Simulation summary

DFT (PBEsol) run on Chevrel-phase LiMo₆Se₈ [R-3, No. 148], uniaxial strain ε = +1% along [1-100] (remark: doubtful: the cell may not be fully relaxed) finished: shortest distance from Li to its first shell of neighbours = 2.508 Å, longest distance from Li to its first shell of neighbours = 2.508 Å
DFT-LDA run on rhombohedral SbNi₂AlO₆ [R3, No. 146] (remark: doubtful) finished: hole mass (harmonic mean over directions) = 5.324 m_e
PBE0@PBE run on orthorhombic Y₂NBr₃ [Ibam, No. 72], at 3 GPa finished: calculated smallest direct gap = 5.071 eV
DFT (PBEsol) run on cubic Ni₃Si [Pm-3m, No. 221], ε_biax = +3.6% in the (111) plane, all other strains zero finished: lowest optical phonon at the zone centre (negative if imaginary) = 164.7 cm⁻¹
DFT (PBEsol) run on cubic NiBi [Fm-3m, No. 225] finished: volume = 19 Å³/atom
PBE+D3(BJ) run on trigonal SiSSe [P3m1, No. 156], shear strain of +1.5% between the [1-100] and [0001] directions (remark: without LO-TO splitting) finished: top optical phonon = 516 cm-1
DFT (PBE) run on w-BN, biaxially strained by +1.5% in the (0001) plane finished: static permittivity = 7; vs experiment: unstrained BN (phase not stated): static permittivity = 4 (ceramic, at 1 MHz)
DFT-LDA run on monoclinic TiPtNi₂Si₄ [Pm, No. 6], at 5 GPa finished: longest distance from Pt to its first shell of neighbours = 2.971 Å, change in volume = -3.025 %
PET-OMAD-S (machine-learned potential) run on monoclinic Ge₇C [C2/m, No. 12], biaxially strained by +0.75% in the (001) plane finished: energy relative to the unstrained cell = 1.044 meV/atom, mean in-plane stress, positive in tension = 1.193 GPa
WC run on rutile (TiO₂) finished: calculated smallest direct gap = 1.835 eV; vs experiment: smallest direct gap = 3.2 eV (rutile)
DFT (PBE) run on orthorhombic MnNi₃GaSi [Pmma, No. 51] finished: volume = 12 Å³/atom
rSCAN run on orthorhombic Pb₃F₅Cl [Cmc2₁, No. 36], at 4.5 GPa (remark: doubtful) finished: mean electron mass = 0.91 m_e
DFT (PBEsol) run on trigonal Cd₆S₅Te [P3m1, No. 156] finished: bulk modulus = 57 GPa
DFT (PBE) run on monoclinic HfCoNi₂Si₄ [Pm, No. 6] finished: lattice constant a = 5.016 Å, lattice constant b = 3.447 Å, lattice constant c = 6.603 Å, density = 7.043 g/cm³, mean distance to the nearest neighbour = 2.352 Å, β of the conventional cell = 105.3 °
rev-vdW-DF2 run on trigonal TaW₂SnSe₃S₅ [P3m1, No. 156], ε_biax = +2.4% in the (0001) plane, all other strains zero finished: calculated band gap = 0.0 eV
DFT (PBE) run on fluorite-type Al₂Cu (remark: without LO-TO splitting) finished: top optical phonon = 278 cm-1